Computed values

PBE gives monoclinic Ce2Cl3Br3 (Pm) (under uniaxial strain of -3.6% in the [010] direction) an a-axis length of 7.859 Å, a unit-cell edge length b of 4.156 Å, a lattice constant c of 8.177 Å, a crystallographic density D_x of 4.426 g/cm^3, an avg. NN distance r_NN of 2.922 Å and a shortest bond length from Cl to its first coordination sphere of 2.854 Å.